DFT results

Formula & Space group & Case & Method & Remark & Calculated band gap [eV] & measured \\
\hline
Tb2Au2Zn15 & R-3m & - & r2SCAN meta-GGA & 4f levels left out & 0.0 & - \\
La$_{2}$W$_{2}$O$_{9}$ & P-1 & - & G0W0 with spin-orbit coupling & - & 4.8 & - \\
Bi15Zr16AsO56 & R-3m & - & r2SCAN meta-GGA & - & 1.9 & - \\
CdGa$_{2}$Se$_{2}$S$_{2}$ & C2 & - & HSE06 hybrid DFT & - & 2.7 & CdGa2Se2S2 (phase not stated): band gap 2.67 eV (300 K, direct, absorption) \\
La2ScGaO6 & P21/c & - & DD-RSH-CAM with spin-orbit coupling & - & 7.3 & - \\
WReB & Fmmm & - & r2SCAN meta-GGA & - & 0.0 & - \\
C14 Laves phase TaV$_{2}$ & - & spin-restricted & r²SCAN+rVV10 & - & 0.0 & TaV2 (C14, P63/mmc): band gap 0 eV (a metal, no gap) \\
Bi$_{2}$SeS$_{2}$ & Pnma & - & HSE06+D3 & - & 1.5 & - \\
RbGdPdO$_{3}$ & C2/m & - & HSE06 hybrid DFT & - & 2.3 & - \\
Zr$_{2}$Co$_{2}$Zn & P4/mbm & - & r2SCAN meta-GGA & - & 0.0 & - \\
Be$_{7}$ZnSi$_{8}$As$_{4}$P$_{12}$ & P1 & - & HSE06 hybrid DFT & - & 1.7 & - \\
Sr2OCl2 & Ibam & - & evGW0 & - & 6.1 & - \\